DFT results

rock-salt ZrC [Fm-3m], +1% uniaxial strain along [111] / HSEsol / minimum optical phonon frequency ω_min at the Γ point (imaginary modes negative): 412.1 cm-1